Task: estimate the r²SCAN+rVV10 result for an isolated slab with 8 metal-atom layers built from bulk ferroelectric Pca21 HfO2 in the (011) orientation (in-plane lattice biaxially strained by -1.5%, c is the polar axis, negative face decorated with H⁺ and positive face with OH⁻, each at 1 per 36 Å²) (remark: not checked against measurements).
Answer: cation interlayer relaxation Δd_1,2 vs. bulk (counted from the P+ surface) -21.1 %, cation interlayer relaxation Δd_2,3 vs. bulk (counted from the P+ surface) 10.0 %, cation interlayer relaxation Δd_3,4 vs. bulk (counted from the P+ surface) -2.7 %, cation interlayer relaxation Δd_4,5 vs. bulk (counted from the P+ surface) 2.0 %, cation interlayer relaxation Δd_5,6 vs. bulk (counted from the P+ surface) -1.7 % and cation interlayer relaxation Δd_6,7 vs. bulk (counted from the P+ surface) 4.0 %

Q: What does r2SCAN give for an O atom (bonded to 1 In and 2 Ga; 2.70 Å from the defect) at interstitial H (charge -1; as H on metal; nearest metals Ga at 1.7 Å, Ga at 1.8 Å, Ga at 2.5 Å, In at 2.8 Å and Ga at 3.2 Å) in amorphous InGaZnO4 (cooled at 270 K/ps) (remark: such values missed their lab check; a learned potential made the glass; usually not the lowest form at this charge; includes a lasting rearrangement of the glass)?
A: The ¹⁷O quadrupole coupling C_Q (eQV_zz/h) is 5.30 MHz and the asymmetry parameter η of the electric field gradient tensor is 0.34.

Q: What does rev-vdW-DF2 give for CH3CH2CHC adsorbed on the Si-terminated TiSi(210) surface (b < c < a)?
A: The q_ads (Bader) is -1.29 e, the work function change upon adsorption at one adsorbate per 0.97 nm² is -0.48 eV and the largest harmonic frequency of the adsorbed species is 3019 1/cm.

Q: What does harmonic transition-state theory on RPBE//rev-vdW-DF2 give for the splitting of surface-bound Si2H6 into 2 surface-bound SiH3 fragments on molybdenum(110) with a pre-existing fluorine coverage of 7.1 atoms per nm² (A = 1.12 nm²) (remark: the layer rearranges into a higher form than its reference, and a lower one may exist; an adsorbate has partly split; an adsorbed state may be short-lived; it may split as it lands; further bonds break past the saddle)?
A: The log10(k1/s⁻¹), forward step, T = 200 °C is 9.9, the log10(k1/s⁻¹), forward step, T = 300 °C is 10.4 and the log10(k1/s⁻¹), forward step, T = 400 °C is 10.8.

Q: What does HSE06 + one-dimensional multiphonon theory give for Sb on Si's site in β-Si3N4 [P63/m] (net spin 1 μB at charge 0 and 0 μB at charge -1, in a metastable form at charge 0) (remark: it has rearranged away from the named sites; one charge is never the lowest (negative U); from an extrapolated curve; other routes probably dominate; near or past the s-wave limit, so it only shows fast capture; such values missed their lab check badly, and real capture can be far faster)?
A: The direct multiphonon hole capture cross-section at 300 K, charge state -1 is 4.4e-15 cm², the direct multiphonon hole capture cross-section at 150 K, charge state -1 is 7.4e-15 cm², the direct multiphonon hole capture cross-section at 450 K, charge state -1 is 4e-15 cm², the direct multiphonon rate coefficient for hole capture at T = 300 K into the defect with initial charge q = -1 is 5.1e-08 cm³/s and the apparent activation energy Eσ for hole capture at charge -1, from the cross-section near 300 K is -0.01 eV.

Q: What does RPBE//r²SCAN+rVV10 give for the reaction Ga(OCH3)2* + CH3OH(g) → Ga(OCH3)3* + H* (on O) at a top Ga atom (originally bonded to 3 O) on bare (010) face of beta-phase Ga2O3 (cell area 1.37 nm²) (remark: not checked against measurements; the surface is metastable, as it has a lower form)?
A: The energy of reaction for ligand uptake is -0.37 eV.

Task: estimate the r²SCAN+rVV10//rev-vdW-DF2 result for Ni(CH2CHCH2)(CH2CHCH) adsorbed on Ni/Si-terminated NiSi(111) (remark: the same calculation in rev-vdW-DF2 missed its lab check).
Answer: formation energy E_f with respect to solid nickel and gaseous CH4 and H2 4.37 eV

Q: What does r²SCAN+rVV10 give for boron-doped HfO2 in the polar Pca2_1 phase, B on 12.5% of cation sites with compensating V_O on 3.12% of O sites (no applied stress, one quasirandom Hf28B4O62 supercell, single-domain homogeneous reversal by way of the T phase (P4_2/nmc)) (remark: not checked against measurements; the tetragonal structure is no minimum here, so the path may pass by others)?
A: The barrier height for polarization switching is 110.7 meV per formula unit, the energy offset of the reversed-polarization state from the starting state, without dopant migration is 15.7 meV per formula unit and the switched charge density along c divided by two (Ps) is 42.7 μC/cm2.

Task: estimate the harmonic transition-state theory on rev-vdW-DF2 result for the step in which adsorbed SiH4 and adsorbed Cl react to give adsorbed SiH3 and adsorbed HCl on Cu(111) (remark: this method missed its lab check on barriers).
Answer: log10 of the forward rate constant in s⁻¹ at 200 °C, per site at unit coverages 4.6, log10 of the forward rate constant in s⁻¹ at 300 °C, per site at unit coverages 6.0, log10 of the forward rate constant in s⁻¹ at 400 °C, per site at unit coverages 7.1 and log10 kb (s⁻¹ per site, unit coverages) at 300 °C 9.5

Q: What does r²SCAN+rVV10 give for the reaction O-H* + RuO4 → O-RuO3(OH)* at a full inhibitor layer of butyltrihydroxysilane (bound by Si(nBu)(OH)3 + H* → SiC4H11O2* + H2O; 2.8 per nm²), less one molecule per cell, on amorphous SiO2 surface bearing 4.1 OH groups per nm² (supercell area of 1.45 nm²) (remark: not checked against measurements; one patch of a glass that a learned potential made; the slab has a lower form)?
A: The TS energy relative to separated reactants is 0.55 eV, the barrier height measured from the adsorbed state is 1.29 eV, the change in transition-state energy on inhibition, inhibited minus uninhibited, most favourable site on each surface is -0.09 eV and the E(adsorbed products) − E(separated reactants) is 0.25 eV.

Task: estimate the PBE0-D3(BJ)//ωB97X-D3(BJ) result for the gas-phase dissociative ionization e⁻ + BH(AsH3) → B(AsH3) + H⁺ + 2 e⁻ (remark: not checked against measurements; a ground state's spin is unsure; a species has a lower, rearranged form; the neutral has a lower form).
Answer: 0 K thermochemical threshold energy 17.35 eV

Q: What does r²SCAN+rVV10 give for a free-standing (111) film of 5 cation layers cut from monoclinic (P21/c) Hf0.5Zr0.5O2 (Hf and Zr in alternate planes, bare) (remark: not checked against measurements; the k-mesh can miss a band edge)?
A: The electron affinity from the bulk CBM, averaged over both surfaces is 3.00 eV.

Task: estimate the r²SCAN-D4//ωB97X-D3(BJ) result for the gas-phase dissociative ionization e⁻ + GeCl2(OEt) → GeCl(OEt) + Cl⁺ + 2 e⁻ (remark: not checked against measurements).
Answer: 0 K thermochemical threshold energy 15.08 eV

Task: estimate the rev-vdW-DF2 result for the reaction SiH2CH3* → SiHCH3* + H* on Si-terminated C49-TiSi2(021) (axes a < c < b) (remark: not checked against measurements).
Answer: reaction energy relative to isolated adsorbed species, without coadsorbate interactions -0.07 eV

Task: estimate the ωB97M-V//ωB97X-D3(BJ) result for the gas-phase ion-pair formation e⁻ + GaMe2(SiCl3) → GaMe(SiCl3)⁺ + CH3⁻ + e⁻ (remark: not checked against measurements).
Answer: 0 K thermochemical threshold energy 9.54 eV

Q: What does r²SCAN ΔSCF on r²SCAN+rVV10 geometries give for a surface Si atom (bonded to 3 Si, and to C of the adsorbate; 1.8 Å below the adsorbate-free surface's top heavy atom) beside intact adsorbed 1,3-dimethylimidazol-2-ylidene on Si(100)-(2×1):Cl with Cl–Si–Si–Cl dimers (at a coverage of 0.85/nm²) (remark: a bond of the surface opens)?
A: The Si 2p3/2 XPS binding energy referred to the vacuum level of the surface before adsorption and calibrated to a single measured peak is 105.60 eV, the Si 2p3/2 chemical shift referenced to the substrate's own Si 2p3/2 line is 0.67 eV, the Si 2p3/2 BE shift from the substrate line (initial-state part only) is 0.50 eV and the core-hole screening contribution to the Si 2p3/2 BE shift relative to the substrate signal is 0.17 eV.